DFT results

| Formula | System | Method | Remark | Harmonic wavenumber [cm-1] |
|---|---|---|---|---|
| (101) surface of α-cristobalite SiO₂ with 4.9 Q³ silanols/nm² | loss peak (mostly the umbrella of CH3 bonded to Si) in the infrared difference spectrum (after less before, reacting groups only, field normal to the surface, 20 cm-1 line width) of the step O-SiMe3* + InMe3 → O-InMe2* + SiMe4 (earlier: SiMe3(NMe2) binds at O-H and loses NMe2 as HNMe2), 1.6 nm² per periodic cell | r²SCAN+rVV10 | such values missed their lab check in r2SCAN+rVV10; the product may have lower forms | 1274 |